ScTlIn2Cl6 (space group R3), Zn at the Tl position (ZnTl), 1 in 4
functional: DD-r2SCANH
remark: doubtful
computed maximum bandgap in the neighbourhood of the Fermi energy: 2.162 eV

L12 MnPt3 (space group Pm-3m), (311)-oriented surface, 7.0 Å film
functional: HSE06
density of states N(E) averaged over approximately E_F ± 0.2 eV: 0.554 states/eV per atom
electron spin polarization in an energy window around E_F: -7.68 %
largest local magnetic moment (spin contribution): 4.462 Bohr magnetons

In4Bi (space group C2/m), (010)-oriented surface, 9.4 Å film
functional: PBEsol+D3(BJ)
remark: doubtful: it includes the strain energy of another functional's geometry
γ_surf: 0.78 J/m^2

BaSr2Mg2In2 (space group R-3m), (11-20)-oriented surface, 13.0 Å film
functional: HSE06
computed bandgap energy: 0.00 eV

dicalcium silicate (Ca2SiO4) (space group C2/c)
functional: HISS
computed bandgap energy: 7.14 eV

Cu2CdSiSe4 (space group Aem2)
functional: r²SCAN
volumetric mass density: 5.309 g/cm3
avg. NN distance r_NN: 2.363 Å
a-axis lattice constant: 7.964 Å
b: 8.068 Å
lattice constant c: 11.36 Å
average nearest-neighbor distance around Se (CN = 4): 2.463 Å

CsVSSe2 (space group P-1), (010) surface, 6.6 Å film
functional: r²SCAN
γ_surf: 0.24 J/m^2

In2TeSe (space group P6_3mc), ultrathin sheet, 1 layer
functional: HSE06+D3
computed smallest valence-to-conduction band gap at the same k-point: 1.925 eV
harmonic mean of the directional hole effective masses: 0.239 m_0

AuAgIn (space group I4mm), (110)-oriented surface, 12.6 Å film
functional: PBEsol
density of states N(E) averaged over approximately E_F ± 0.2 eV: 0.321 states/eV per atom

Ti6Sn2O (space group P-3m1), neutral Ti-site vacancy (VTi), 27-atom cell, from the pure elements
functional: MACE-MPA-0 (machine-learned potential)
ΔE_f: 1.36 eV

Fe6Co (space group R-3), (11-20)-oriented surface, 10.5 Å film
functional: MACE-MPA-0 (machine-learned potential)
γ_surf: 2.76 J/m^2

Ti2Ni2Zn3 (space group R-3m), Pt at the Ni position (PtNi), 1 in 8
functional: PBEsol
energy of substitution: -0.76 eV

La4As2SbP (space group P4/mmm)
functional: r²SCAN
volume: 30.8 Å³/atom

Ru4Rh3 (space group P6_3/m)
functional: MS-B86bl
density of states N(E) averaged over approximately E_F ± 0.4 eV: 0.992 states/eV per atom

NbTi2Sn2S10 (space group C2/m), ultrathin sheet, 1 layer
functional: HSE06+D3(BJ)
work function: 5.84 eV

Cd3Hg2S4Te (space group Imm2)
functional: HISS
computed smallest valence-to-conduction band gap at the same k-point: 1.035 eV